Simulation summary

At the RPBE ΔSCF on r²SCAN+rVV10 geometries level, an N atom (in C2H6N; bonded to 2 C, and to 2 Cu of the surface) of the adsorbed product of the step SiMe3* → SiMe2* + Me* (earlier: SiMe3(NMe2) dissociates at its bond to NMe2) on pristine copper (111) substrate (1.14 nm⁻² coverage) (remark: its lab check passed, but had no case like this; the product may have lower forms) shows a core-level N 1s binding energy (from the Fermi level, calibrated to one measured line) of 397.75 eV.

At the DFT-r2SCAN level, GaN (P63mc) at a doping level of 1.2×10²¹ cm⁻³ (2.78% substitution of N by Si) (neutral dopants in a periodic supercell, undoped r2SCAN lattice parameters, without SOC) (remark: not checked against measurements) shows a shift of the conduction band edge on doping (aligned at the host's cores) of 0.119 eV, a spectral weight kept by the conduction band edge of 93 %, a share of the conduction band edge on Si of 0.9 % and a spin splitting of the conduction band edge (minority minus majority) of 0.017 eV.

According to r²SCAN+rVV10, a vacuum-separated HfO2 (101) slab containing 8 cation planes and constructed from the non-centrosymmetric orthorhombic structure (space group Pca2_1) (c as the polar axis, uptake of 1 NH3 per surface in a 36 Å² cell) (remark: not checked against measurements; it may have no barrier to the lower form; only metastable) has a mean bond length of NH2 bound to 1 cation (at the polarization's positive face) of 2.10 Å, a mean Bader charge of NH2 bound to 1 cation (at the polarization's positive face) of -0.62 e, a mean bond length of O bound to 3 cations (at the polarization's positive face) of 2.11 Å, a mean Bader charge of O bound to 3 cations (at the polarization's positive face) of -1.31 e, a mean bond length of OH bound to 2 cations (at the polarization's positive face) of 2.17 Å and a mean Bader charge of OH bound to 2 cations (at the polarization's positive face) of -0.71 e.

At the rev-vdW-DF2 level, the RhH(CO)4* fragmentation step giving RhH(CO)3* + CO* on an Rh(111) slab (remark: this method missed its lab check; a bond is so stretched that an adsorbate may be little more than its pieces; the barrier may be far too high, as the path may not begin at the reactant's lowest pose; it probably has a faster way to split) shows an activation barrier from the adsorbed reactant of 0.30 eV.

At the LAK on r²SCAN geometries level, the 32 In atoms in a-InGaZnO (In:Ga:Zn = 4:2:3) (pristine, quenched model 4) (remark: such values missed their lab check, which had only other elements; a learned potential made the glass) shows a mean size of the quadrupole coupling C_Q of ¹¹⁵In (over all) of 207 MHz, a mean size of the quadrupole coupling C_Q of ¹¹⁵In (over the 14 bonded to 5 O) of 221 MHz and a mean size of the quadrupole coupling C_Q of ¹¹⁵In (over the 17 bonded to 6 O) of 197 MHz.

According to HSE06 on r²SCAN geometries, a Ga atom (bonded to 4 O; 2.37 Å from the defect) at interstitial H (charge -1; as a hydroxyl; nearest metals Ga at 2.4 Å, In at 2.6 Å, In at 2.6 Å, Zn at 3.0 Å and Ga at 3.2 Å) in a-InGaZnO4 cooled at a rate of 270 × 10¹² K/s (remark: such values missed their lab check; a learned potential made the glass; it may ionize in a larger cell; metals trap two of the electrons, and in HSE06 such forms are almost never as stable as charge +1; includes a lasting rearrangement of the glass) has a quadrupole coupling C_Q of ⁷¹Ga of 18.6 MHz.

At the r²SCAN + Kubo-Greenwood on PBEsol geometries level, C atoms randomly occupying interstitial sites in hexagonal Co (P6_3/mmc) (c = 6.2/100 per lattice site, FM starting guess, static ions, averaged over current directions, 1/ρ = 1/ρ_↑ + 1/ρ_↓) (remark: not checked against measurements; spin mixing could raise it; functionals differ widely on it; this functional tends to overestimate metals' moments) shows a residual resistivity of 39.8 μΩ cm and a residual resistivity per defect concentration of 6.4 μΩ cm per % of sites.

According to r²SCAN-D4//ωB97X-D3(BJ), the splitting of a free SOBr molecule into neutral SO and Br fragments (remark: not checked against measurements) has a bond dissociation energy at 0 K of 1.96 eV.